Computed values

* m-HfO<sub>2</sub>, Pb<sub>Hf</sub>, charge -1, spin 1/2, about C1 symmetry, nucleus: O with 3 Hf at 2.08 to 2.21 Å and 1 Pb at 2.40 Å, 2.4 Å from the atom with the most spin: DFT-HSE06 (remark: this charge is never the stable one) isotropic ¹⁷O hyperfine coupling a -43.1 MHz, axial ¹⁷O hyperfine coupling b (A∥ = a + 2b) -8.60 MHz, quadrupole coupling eQVzz/h of ¹⁷O -1.21 MHz, field-gradient asymmetry η 0.16, net spin on the atom (in its Voronoi cell) 0.060 electrons, net s spin on the atom (in its PAW sphere) 0.005 electrons
* beta-Ga<sub>2</sub>O<sub>3</sub>, Au<sub>Ga</sub>, charge +1, spin 1/2, on the Ga site with 6 O at a mean 2.00 Å, about C1 symmetry, nucleus: O with 2 Ga at 1.84 to 1.93 Å and 1 Au at 2.18 Å, 2.18 Å from the atom with the most spin: DD-PBE0 on HSE06 geometries isotropic ¹⁷O hyperfine coupling a -92.4 MHz, axial ¹⁷O hyperfine coupling b (A∥ = a + 2b) -48.0 MHz, quadrupole coupling eQVzz/h of ¹⁷O 6.58 MHz, net spin on the atom (in its Voronoi cell) 0.286 electrons
* MgO in Fm-3m, (Ti<sub>Mg</sub> + B<sub>Mg</sub>) complex, charge +2, spin 1/2, about C1 symmetry, nucleus: O with 1 Ti at 1.97 Å and 4 Mg at 2.03 to 2.12 Å, 1.97 Å from the atom with the most spin: PBEsol on HSE06 geometries isotropic ¹⁷O hyperfine coupling a 2.92 MHz, axial ¹⁷O hyperfine coupling b (A∥ = a + 2b) -0.98 MHz, quadrupole coupling eQVzz/h of ¹⁷O 0.96 MHz, net spin on the atom (in its Voronoi cell) 0.001 electrons
* cubic Y2O3 in Ia-3, Si on Y's site, charge +2, spin 1/2, on the Y site with 6 O at a mean 2.28 Å, about C1 symmetry, nucleus: O with 4 Y at 2.21 to 2.37 Å, 2.67 Å from the atom with the most spin: r2SCAN on HSE06 geometries (remark: in a test radical the isotropic part was over 25% off the all-electron value) isotropic ¹⁷O hyperfine coupling a -22.1 MHz, axial ¹⁷O hyperfine coupling b (A∥ = a + 2b) -18.7 MHz
* α-Al<sub>2</sub>O<sub>3</sub>, (Y<sub>Al</sub> + N<sub>O</sub>) complex, charge 0, spin 1/2, about C1 symmetry, nucleus: O with 3 Al at 1.81 to 1.96 Å and 1 Y at 2.06 Å, 4.22 Å from the atom with the most spin: DD-PBE0 on HSE06 geometries isotropic ¹⁷O hyperfine coupling a -4.18 MHz, axial ¹⁷O hyperfine coupling b (A∥ = a + 2b) -2.19 MHz, quadrupole coupling eQVzz/h of ¹⁷O 3.09 MHz, net spin on the atom (in its Voronoi cell) 0.011 electrons
* monoclinic ZrO<sub>2</sub> in P2<sub>1</sub>/c, Ni<sub>Zr</sub>, charge +1, spin 1/2, about C1 symmetry, nucleus: O with 3 Zr at 2.05 to 2.19 Å, 2.83 Å from the atom with the most spin: DD-PBE0 on HSE06 geometries (remark: a lower, rearranged state exists) isotropic ¹⁷O hyperfine coupling a -5.53 MHz, axial ¹⁷O hyperfine coupling b (A∥ = a + 2b) -5.39 MHz, quadrupole coupling eQVzz/h of ¹⁷O 0.99 MHz, net spin on the atom (in its Voronoi cell) 0.029 electrons
* rutile SnO<sub>2</sub>, Cr<sub>Sn</sub>, charge +2, spin 1, about C2v symmetry, nucleus: O with 2 Sn at 2.21 Å and 1 Cr at 2.26 Å, 2.26 Å from the atom with the most spin: r2SCAN on HSE06 geometries (remark: in a test radical the isotropic part was over 25% off the all-electron value) isotropic ¹⁷O hyperfine coupling a -49.6 MHz, axial ¹⁷O hyperfine coupling b (A∥ = a + 2b) -59.8 MHz
* zircon-type HfSiO<sub>4</sub>, (N<sub>O</sub> + B<sub>Si</sub>) complex, charge +3, spin 1/2, about C1 symmetry, nucleus: O with 1 B at 1.41 Å and 2 Hf at 2.13 to 2.34 Å, 2.58 Å from the atom with the most spin: PBEsol on HSE06 geometries isotropic ¹⁷O hyperfine coupling a 0.01 MHz, axial ¹⁷O hyperfine coupling b (A∥ = a + 2b) -2.16 MHz, quadrupole coupling eQVzz/h of ¹⁷O -4.06 MHz, net spin on the atom (in its Voronoi cell) 0.015 electrons
* zircon-type ZrSiO<sub>4</sub>, (N<sub>O</sub> + N<sub>O</sub>) complex, charge -1, spin 1/2, about C1 symmetry, nucleus: O with 1 Si at 1.62 Å and 2 Zr at 2.21 to 2.24 Å, 2.87 Å from the atom with the most spin: r2SCAN on HSE06 geometries (remark: this charge is never the stable one; in a test radical the isotropic part was over 25% off the all-electron value) isotropic ¹⁷O hyperfine coupling a -8.42 MHz, axial ¹⁷O hyperfine coupling b (A∥ = a + 2b) -2.96 MHz
* ordered Hf<sub>0.5</sub>Zr<sub>0.5</sub>O<sub>2</sub> in Pc, (Ga<sub>Hf</sub> + Ga<sub>Hf</sub>) complex, polar orthorhombic phase, Hf and Zr in alternate (001) planes, charge -1, spin 1/2, about C1 symmetry, nucleus: O with 1 Ga at 1.90 Å and 1 Zr at 2.19 Å, with the most spin: DD-PBE0 on HSE06 geometries (remark: this charge is never the stable one) isotropic ¹⁷O hyperfine coupling a -41.6 MHz, axial ¹⁷O hyperfine coupling b (A∥ = a + 2b) -108 MHz, quadrupole coupling eQVzz/h of ¹⁷O -11.0 MHz, net spin on the atom (in its Voronoi cell) 0.690 electrons
* α-quartz SiO2 in P3221, Mg on Si's site next to interstitial Li, charge 0, spin 1/2, about C1 symmetry, nucleus: O with 2 Si at 1.60 to 1.63 Å, 2.53 Å from the atom with the most spin: r2SCAN on HSE06 geometries (remark: in a test radical the isotropic part was over 25% off the all-electron value) isotropic ¹⁷O hyperfine coupling a -11.7 MHz, axial ¹⁷O hyperfine coupling b (A∥ = a + 2b) -11.9 MHz
* wurtzite ZnO in P63mc, Li on Zn's site next to a vacancy of O, charge 0, spin 1/2, about Cs symmetry, nucleus: O with 4 Zn at 1.94 to 1.99 Å, 1.94 Å from the atom with the most spin, mean of 2 alike, the lower in isotropic coupling's size of 2 such: r2SCAN on HSE06 geometries (remark: this charge is never the stable one; in a test radical the isotropic part was over 25% off the all-electron value) isotropic ¹⁷O hyperfine coupling a -15.6 MHz, axial ¹⁷O hyperfine coupling b (A∥ = a + 2b) -3.53 MHz